PET-OMAD-S (machine-learned potential) gives orthorhombic HfZrSi2O8 in C222 (-0.5% uniaxial strain along [100]) an E(ε) − E(0) of 0.177 meV/atom and a uniaxial stress (tension positive) of -0.971 GPa.
vdW-DF-C09 gives orthorhombic MnHfO2Br2 in Pmm2 (+2.4% uniaxial strain along [010]) a total magnetic moment per atom of 0.0 μ_B/atom.